{"compound": "hexagonal TaN", "space_group": "P-62m, #189", "system": "vacancy-mediated migration of Ga, substitutional on the Ta site, paired with V_Ta", "method": "PBEsol on r²SCAN geometries", "remark": "the same calculation in r2SCAN missed its lab check; may not be converged with the cell's size", "activation energy of diffusion at a fixed vacancy concentration [eV]": 4.67}
{"compound": "hexagonal NbN", "space_group": "P-6m2, #187", "system": "vacancy-mediated migration of Pt, substitutional on the Nb site, paired with V_Nb", "method": "PBEsol on r²SCAN geometries", "remark": "the same calculation in r2SCAN missed its lab check", "activation energy of diffusion at a fixed vacancy concentration [eV]": 2.28}
{"compound": "cubic TiC", "space_group": "Fm-3m, #225", "system": "vacancy-mediated migration of Ir, substitutional on the C site, paired with V_C", "method": "PBEsol on r²SCAN geometries", "remark": "the same calculation in r2SCAN missed its lab check", "activation energy of diffusion at a fixed vacancy concentration [eV]": 1.90}
{"compound": "trigonal Ta2N", "space_group": "P-31m, #162", "system": "vacancy-mediated migration of Na, substitutional on the Ta site, paired with V_Ta", "method": "PBEsol on r²SCAN geometries", "remark": "the same calculation in r2SCAN missed its lab check", "activation energy of diffusion at a fixed vacancy concentration [eV]": 3.81}
{"compound": "orthorhombic IrSi", "space_group": "Pnma, #62", "system": "vacancy-mediated migration of Cr, Ir-substitutional, in a pair with V_Ir, axes chosen so that c > a > b", "method": "optB86b-vdW on r²SCAN geometries", "remark": "the same calculation in r2SCAN missed its lab check", "activation energy of diffusion at a fixed vacancy concentration [eV]": 2.72}
{"compound": "cubic Mo3Si", "space_group": "Pm-3n, #223", "system": "vacancy-mediated migration of Ir, substitutional on the Mo site, paired with V_Mo", "method": "DFT-r2SCAN", "remark": "this method missed its lab check; an upper bound", "activation energy of diffusion at a fixed vacancy concentration [eV]": 2.17}
{"compound": "tetragonal Ru2Al3", "space_group": "I4/mmm, #139", "system": "vacancy-mediated migration of Li, substitutional on the Al site, paired with V_Al", "method": "PBEsol on r²SCAN geometries", "remark": "the same calculation in r2SCAN missed its lab check; an upper bound", "activation energy of diffusion at a fixed vacancy concentration [eV]": 0.89}
{"compound": "RhSi", "space_group": "Pnma", "system": "Ni migration by the vacancy mechanism, on Si's site, paired with a vacancy of Si, axes b < a < c", "method": "DFT-r2SCAN", "remark": "this method missed its lab check", "activation energy of diffusion at a fixed vacancy concentration [eV]": 0.36}
{"compound": "hexagonal ZrB2", "space_group": "P6/mmm, #191", "system": "vacancy-mediated migration of Rh, substitutional on the Zr site, paired with V_Zr", "method": "optB86b-vdW on r²SCAN geometries", "remark": "the same calculation in r2SCAN missed its lab check; may not be converged with the cell's size", "activation energy of diffusion at a fixed vacancy concentration [eV]": 4.19}
{"compound": "cubic AuAl2", "space_group": "Fm-3m, #225", "system": "vacancy-mediated migration of Cu, substitutional on the Al site, paired with V_Al", "method": "RPBE on r²SCAN geometries", "remark": "the same calculation in r2SCAN missed its lab check; an upper bound", "activation energy of diffusion at a fixed vacancy concentration [eV]": 0.83}
{"compound": "hexagonal WC", "space_group": "P-6m2, #187", "system": "vacancy-mediated migration of Sb, substitutional on the W site, paired with V_W", "method": "RPBE on r²SCAN geometries", "remark": "the same calculation in r2SCAN missed its lab check", "activation energy of diffusion at a fixed vacancy concentration [eV]": 3.31}
{"compound": "Ta2AlC", "space_group": "P63/mmc", "system": "Ge migration by the vacancy mechanism, on Al's site, paired with a vacancy of Al", "method": "optB86b-vdW on r²SCAN geometries", "remark": "the same calculation in r2SCAN missed its lab check", "activation energy of diffusion at a fixed vacancy concentration [eV]": 0.49}
{"compound": "trigonal Ni2Al3", "space_group": "P-3m1, #164", "system": "vacancy-mediated migration of Ru, substitutional on the Ni site, paired with V_Ni", "method": "RPBE on r²SCAN geometries", "remark": "the same calculation in r2SCAN missed its lab check; the whole cell distorts, so it may depend on the cell's size", "activation energy of diffusion at a fixed vacancy concentration [eV]": 2.38}
{"compound": "hexagonal MoP", "space_group": "P-6m2, #187", "system": "vacancy-mediated migration of Os, substitutional on the Mo site, paired with V_Mo", "method": "PBEsol on r²SCAN geometries", "remark": "the same calculation in r2SCAN missed its lab check; a structure wasn't relaxed in its final electronic state", "activation energy of diffusion at a fixed vacancy concentration [eV]": 3.91}
{"compound": "TiSi2", "space_group": "Cmcm", "system": "Pd migration by the vacancy mechanism, on Si's site, paired with a vacancy of Si, axes a < c < b", "method": "optB86b-vdW on r²SCAN geometries", "remark": "the same calculation in r2SCAN missed its lab check", "activation energy of diffusion at a fixed vacancy concentration [eV]": 1.24}
{"compound": "cubic NbC", "space_group": "Fm-3m, #225", "system": "vacancy-mediated migration of La, substitutional on the Nb site, paired with V_Nb", "method": "DFT-r2SCAN", "remark": "this method missed its lab check; may not be converged with the cell's size; an upper bound", "activation energy of diffusion at a fixed vacancy concentration [eV]": 3.78}
{"compound": "hexagonal Ti2AlN", "space_group": "P63/mmc, #194", "system": "vacancy-mediated migration of Sn, substitutional on the Al site, paired with V_Al", "method": "PBEsol on r²SCAN geometries", "remark": "the same calculation in r2SCAN missed its lab check", "activation energy of diffusion at a fixed vacancy concentration [eV]": 0.49}
{"compound": "hexagonal Ti3SiC2", "space_group": "P63/mmc, #194", "system": "vacancy-mediated migration of Ge, substitutional on the Si site, paired with V_Si", "method": "PBEsol on r²SCAN geometries", "remark": "the same calculation in r2SCAN missed its lab check", "activation energy of diffusion at a fixed vacancy concentration [eV]": 0.76}
{"compound": "tetragonal TiAlN2", "space_group": "I41/amd, #141", "system": "vacancy-mediated migration of Rh, atomically ordered alloy, impurity substituting for nitrogen and paired with a vacant nitrogen site", "method": "RPBE on r²SCAN geometries", "remark": "the same calculation in r2SCAN missed its lab check", "activation energy of diffusion at a fixed vacancy concentration [eV]": 2.37}
{"compound": "hexagonal TaSi2", "space_group": "P6222, #180", "system": "vacancy-mediated migration of Rh, substitutional on the Si site, paired with V_Si", "method": "optB86b-vdW on r²SCAN geometries", "remark": "the same calculation in r2SCAN missed its lab check", "activation energy of diffusion at a fixed vacancy concentration [eV]": 0.61}
{"compound": "hexagonal Ti2AlC", "space_group": "P63/mmc, #194", "system": "vacancy-mediated migration of vanadium, V substituting for Al together with an Al vacancy as the initial state, whose lowest-energy solute-vacancy complex places V on an Ti site", "method": "PBEsol on r²SCAN geometries", "remark": "the same calculation in r2SCAN missed its lab check; an upper bound", "activation energy of diffusion at a fixed vacancy concentration [eV]": 0.87}
{"compound": "orthorhombic Ni2Si", "space_group": "Pnma, #62", "system": "vacancy-mediated migration of Rh, Ni-substitutional, in a pair with V_Ni, axes chosen so that c > a > b", "method": "DFT-r2SCAN", "remark": "this method missed its lab check", "activation energy of diffusion at a fixed vacancy concentration [eV]": 1.15}
{"compound": "hexagonal Pd2Si", "space_group": "P-62m, #189", "system": "vacancy-mediated migration of Mg, substitutional on the Pd site, paired with V_Pd", "method": "DFT-r2SCAN", "remark": "this method missed its lab check; the whole cell distorts, so it may depend on the cell's size", "activation energy of diffusion at a fixed vacancy concentration [eV]": 1.14}
{"compound": "trigonal Nb2N", "space_group": "P-31m, #162", "system": "vacancy-mediated migration of Rh, substitutional on the Nb site, paired with V_Nb", "method": "DFT-r2SCAN", "remark": "this method missed its lab check", "activation energy of diffusion at a fixed vacancy concentration [eV]": 2.50}